Simulation summary

DFT (r2SCAN) predicts that V(S)⁰ (site 1 of 3) in orthorhombic CaPb₄S₅ [Immm, orthorhombic] (30-atom cell) has a mean outward shift of the defect site's first shell of neighbours of -0.047 Å and a largest shift of a host atom of 0.227 Å.
DFT (r2SCAN) predicts that V(Hg)⁰ in trigonal AsBiHg [P3m1, trigonal] (27-atom cell) has a mean outward shift of the defect site's first shell of neighbours of 0.029 Å and a largest shift of a host atom of 0.096 Å.
DFT (r2SCAN) predicts that V(Ge)⁰ (site 2 of 5) in monoclinic Ge₅Si [P2₁, monoclinic] (24-atom cell) has a mean outward shift of the defect site's first shell of neighbours of -0.145 Å and a largest shift of a host atom of 0.302 Å.
DFT (r2SCAN) gives V(Pd)⁰ (next to 2 Al, 2 Hf and 8 Pd) in tetragonal AlHfPd₆ [P4/mmm, tetragonal] (32-atom cell) a mean outward shift of the defect site's first shell of neighbours of -0.053 Å and a largest shift of a host atom of 0.235 Å.
DFT (r2SCAN) gives V(Zr)⁰ (next to 1 C and 5 N) in tetragonal CN₅NbZr₅ [P4/mmm, tetragonal] (48-atom cell) a mean outward shift of the defect site's first shell of neighbours of 0.106 Å and a largest shift of a host atom of 0.134 Å.
DFT (r2SCAN) gives Cr(Pt)⁰ (site 2 of 4) in tetragonal CrFe₂Pt₉ [P4/mmm, tetragonal] (48-atom cell) (remark: not the ground state) a mean outward shift of the defect site's first shell of neighbours of -0.014 Å and a largest shift of a host atom of 0.066 Å.
DFT (r2SCAN) gives V(W)⁰ in tetragonal Nb₅W₂ [I4/mmm, tetragonal] (35-atom cell) (remark: doubtful: the result may have an error that comes from the set-up or the analysis) a mean outward shift of the defect site's first shell of neighbours of -0.021 Å.
DFT (r2SCAN) predicts that a neutral La vacancy in LaY4 [R-3m] (35-atom cell) has a mean outward shift of the defect site's first shell of neighbours of 0.033 Å and a largest shift of a host atom of 0.035 Å.
r2SCAN+D3(BJ) gives As(Bi)⁰ (3-fold site) in trigonal As₂Bi₄S₃ [P3̄m1, trigonal] (36-atom cell) a mean outward shift of the defect site's first shell of neighbours of -0.318 Å and a largest shift of a host atom of 0.339 Å.
DFT (r2SCAN) gives Ag(Al)⁰ (next to 2 Ag, 6 Al and 4 Cu) in orthorhombic Ag₂Al₂Cu [Imm2, orthorhombic] (35-atom cell) a mean outward shift of the defect site's first shell of neighbours of 0.041 Å and a largest shift of a host atom of 0.144 Å.
DFT (r2SCAN) gives V(Y)⁰ (site 1 of 3) in rhombohedral N₈Y₅Zr₃ [R3̄m, rhombohedral] (32-atom cell) a mean outward shift of the defect site's first shell of neighbours of 0.086 Å and a largest shift of a host atom of 0.124 Å.
r2SCAN+rVV10 predicts that a neutral Pb-on-Hg antisite in Pb2HgS2I2 [C2/m] (35-atom cell) has a mean outward shift of the defect site's first shell of neighbours of 0.393 Å and a largest shift of a host atom of 0.395 Å.
DFT (r2SCAN) predicts that V(Pd)⁰ (site 3 of 3) in rhombohedral NiPd₃Se₆ [R3, rhombohedral] (30-atom cell) has a mean outward shift of the defect site's first shell of neighbours of -0.096 Å and a largest shift of a host atom of 0.252 Å.
DFT (r2SCAN) predicts that a neutral Cu vacancy (site 1 of 2) in MgCu2 [P63/mmc] (36-atom cell) has a mean outward shift of the defect site's first shell of neighbours of -0.030 Å and a largest shift of a host atom of 0.031 Å.
DFT (r2SCAN) predicts that a neutral Zn vacancy in La2Zn2Al3 [P21/m] (28-atom cell) has a mean outward shift of the defect site's first shell of neighbours of -0.231 Å and a largest shift of a host atom of 1.332 Å.
DFT (r2SCAN) gives V(Ni)⁰ in triclinic AgNiSr₃ [P1̄, triclinic] (30-atom cell) a mean outward shift of the defect site's first shell of neighbours of 0.313 Å and a largest shift of a host atom of 0.453 Å.
DFT (r2SCAN) gives V(In)⁰ in rhombohedral Hf₄InTe₈ [R3̄m, rhombohedral] (52-atom cell) a mean outward shift of the defect site's first shell of neighbours of -0.009 Å and a largest shift of a host atom of 0.030 Å.
DFT (r2SCAN) predicts that a neutral Mg vacancy in SrMg2Pd [Cmcm] (32-atom cell) has a mean outward shift of the defect site's first shell of neighbours of -0.011 Å and a largest shift of a host atom of 0.194 Å.
DFT (r2SCAN) predicts that V(O)⁰ (2-fold site) in monoclinic C₂NiO₄ [P2₁/c, monoclinic] (28-atom cell) (remark: not the ground state) has a mean outward shift of the defect site's first shell of neighbours of -0.198 Å and a largest shift of a host atom of 0.284 Å.
DFT (r2SCAN) predicts that Pd(Zn)⁰ (site 1 of 5) in tetragonal Ca₂PdZn₇ [P4̄m2, tetragonal] (30-atom cell) has a mean outward shift of the defect site's first shell of neighbours of -0.012 Å and a largest shift of a host atom of 0.081 Å.
DFT (r2SCAN) gives V(Ge)⁰ (site 4 of 6) in monoclinic CGe₁₁ [C2, monoclinic] (24-atom cell) a mean outward shift of the defect site's first shell of neighbours of -0.260 Å and a largest shift of a host atom of 1.113 Å.
DFT (PBEsol) predicts that V(Mn)⁰ in tetragonal Co₇Mn [P4/mmm, tetragonal] (32-atom cell) (remark: doubtful) has a mean outward shift of the defect site's first shell of neighbours of -0.026 Å and a largest shift of a host atom of 0.028 Å.
DFT (PBEsol) predicts that a neutral Ti-on-Hf antisite in Hf2Ti3Rh [R-3m] (24-atom cell) has a mean outward shift of the defect site's first shell of neighbours of -0.016 Å and a largest shift of a host atom of 0.030 Å.
DFT (PBEsol) gives V(Fe)⁰ (site 1 of 2) in hexagonal Fe₆GaMn [P6̄m2, hexagonal] (24-atom cell) (remark: doubtful) a mean outward shift of the defect site's first shell of neighbours of -0.018 Å and a largest shift of a host atom of 0.121 Å.